DFT results

Within GGA-PBEsol, Pb2SnSTe2 (space group I4/mmm) is found to have a formation energy of -0.33 eV/atom.
Within r²SCAN, RbMg2Zn2Bi3 (space group R-3m) is found to have a formation energy of -0.28 eV/atom.
Within r²SCAN, PdSc$_2$Zr (space group No. 123) is found to have a formation energy of -0.45 eV/atom.
Within HSE06, CaNiO$_3$ (space group No. 221) (remark: doubtful) is found to have a formation energy of -1.48 eV/atom.
Within MACE-MPA-0 (machine-learned potential), Co$_2$Fe$_3$Ti$_2$ (space group No. 8) is found to have a formation energy of -0.11 eV/atom.
Bi$_3$CoCu (space group No. 186) was studied in GGA-PBEsol, where its formation energy equals 0.18 eV/atom.
CaO$_6$PbSn$_2$ (space group No. 25) was studied in r²SCAN, where its formation energy equals -1.99 eV/atom.
PbPu$_3$ (space group No. 99) was studied in r²SCAN, where its formation energy equals -0.46 eV/atom.